crystal, symmetry, theory, result
Ba2PdZn3, Fmmm, r²SCAN, "ε″ (interband, 0.5 eV) 56; ε″ (interband, 0.75 eV) 41; ε″ (interband, 1 eV) 31; ε″ (interband, 1.25 eV) 25; ε″ (interband, 1.5 eV) 19; ε″ (interband, 2 eV) 9.8"
Mo2RhPt, Pmm2, r²SCAN, "ε″ (interband, 0.5 eV) 49; ε″ (interband, 0.75 eV) 49; ε″ (interband, 1 eV) 40; ε″ (interband, 1.25 eV) 37; ε″ (interband, 1.5 eV) 30; ε″ (interband, 2 eV) 34"
Au5ZnGa, Cmcm, r²SCAN, "ε″ (interband, 0.5 eV) 61; ε″ (interband, 0.75 eV) 53; ε″ (interband, 1 eV) 42; ε″ (interband, 1.25 eV) 30; ε″ (interband, 1.5 eV) 23; ε″ (interband, 2 eV) 15"
CaPt2Ga5, Immm, r²SCAN, "ε″ (interband, 0.5 eV) 31; ε″ (interband, 0.75 eV) 32; ε″ (interband, 1 eV) 33; ε″ (interband, 1.25 eV) 35; ε″ (interband, 1.5 eV) 35; ε″ (interband, 2 eV) 25"
Sc2MgHf2, P-3m1, r²SCAN, "ε″ (interband, 0.5 eV) 85; ε″ (interband, 0.75 eV) 48; ε″ (interband, 1 eV) 45; ε″ (interband, 1.25 eV) 31; ε″ (interband, 1.5 eV) 23; ε″ (interband, 2 eV) 20"
SnVSe2, P-6m2, r²SCAN, "ε″ (interband, 0.5 eV) 39; ε″ (interband, 0.75 eV) 16; ε″ (interband, 1 eV) 17; ε″ (interband, 1.25 eV) 14; ε″ (interband, 1.5 eV) 13; ε″ (interband, 2 eV) 12"
MoRhPt6, C2/m, r²SCAN, "ε″ (interband, 0.5 eV) 166; ε″ (interband, 0.75 eV) 133; ε″ (interband, 1 eV) 122; ε″ (interband, 1.25 eV) 89; ε″ (interband, 1.5 eV) 61; ε″ (interband, 2 eV) 37"
Hf2AuZn, P4/mmm, r²SCAN, "ε″ (interband, 3 eV) 10; ε″ (interband, 5 eV) 8.8"
rhenium(VI) chloride, R-3, r2SCAN+rVV10, "ε″ (interband, 0.5 eV) 8.5; ε″ (interband, 0.75 eV) 0.56; ε″ (interband, 1 eV) 0.05; ε″ (interband, 1.25 eV) 3.2; ε″ (interband, 1.5 eV) 5.2; ε″ (interband, 2 eV) 9.4"
Y3Mg3C, Fd-3m, r²SCAN, "ε″ (interband, 0.5 eV) 37; ε″ (interband, 0.75 eV) 42; ε″ (interband, 1 eV) 35; ε″ (interband, 1.25 eV) 33; ε″ (interband, 1.5 eV) 21; ε″ (interband, 2 eV) 15"
PdPtSe4, C2/m, r2SCAN+rVV10, "ε″ (interband, 0.5 eV) 31; ε″ (interband, 0.75 eV) 28; ε″ (interband, 1 eV) 40; ε″ (interband, 1.25 eV) 38; ε″ (interband, 1.5 eV) 27; ε″ (interband, 2 eV) 25"
CuAuZn2, Pmmn, r²SCAN, "ε″ (interband, 0.5 eV) 66; ε″ (interband, 0.75 eV) 24; ε″ (interband, 1 eV) 17; ε″ (interband, 1.25 eV) 9.3; ε″ (interband, 1.5 eV) 6.4; ε″ (interband, 2 eV) 6.9"